According to HSE06@PBE, thallium tetrafluoroaluminate (TlAlF4) (space group I4/mcm, no. 140) (biaxially strained by +0.75% in the (110) plane) has a computed smallest direct gap of 5.349 eV.

According to DFT-LDA, Co4Al3Fe (space group Im-3m, no. 229) has a net moment of 0.6 μB/atom.

At the GGA-PBEsol level, ScCuOTe (space group Pmm2, no. 25) (biaxially strained by +1% in the (001) plane) shows an energy relative to the unstrained cell of 2.119 meV/atom and a mean in-plane stress, positive in tension of 2.015 GPa.

According to PET-MAD-S 1.6 (machine-learned potential), CaPbAl4Te8 (space group P422, no. 89) has a bulk modulus of 28 GPa.

According to MEAM (force field), L12 Pd3Fe (biaxially strained by +2.4% in the (001) plane) has an energy relative to the unstrained cell of 6.738 meV/atom and a mean in-plane stress, positive in tension of 2.996 GPa.

According to GGA-PBE, In3GaP3As (space group R3m, no. 160) (biaxially strained by -2% in the (0001) plane) has a volume of 25 Å³/atom.

According to GGA-PBE, Bi2AlN3 (space group P-3m1) (at 3 GPa) has a density of states within about 0.2 eV of the Fermi level of 0.162 states/eV per atom.

In experiments on Ni (Fm-3m), the shear modulus is 76 GPa (electroformed), the Young's modulus is 200 GPa (fcc) and the C11 is 247 GPa (cubic, single crystal, 298 K). At the r²SCAN level, nickel (Ni) shows a density of states within about 0.2 eV of the Fermi level of 1.224 states/eV per atom, a mean Fermi velocity of 3.556 10⁵ m/s, a spin polarisation near the Fermi level of -77.10 %, a shear modulus (Hill average) of 108.9 GPa, a Young's modulus (Hill average) of 280.1 GPa and an elastic constant C11 of 310.2 GPa.